First-principles data

InGaZnO4 (amorphous, quench rate = 270 K/ps), Zn atom (bonded to 4 O; to 5 O without the defect; 3.00 Å from the defect) at interstitial H (charge -1; as H on metal; nearest metals Zn at 1.6 Å, In at 1.8 Å, Zn at 3.0 Å, Ga at 3.2 Å and In at 3.3 Å) | LAK on r2SCAN geometries (remark: such values missed their lab check; a learned potential made the glass; usually not the lowest form at this charge; includes a lasting rearrangement of the glass) | ⁶⁷Zn NQCC (C_Q): 35.9 MHz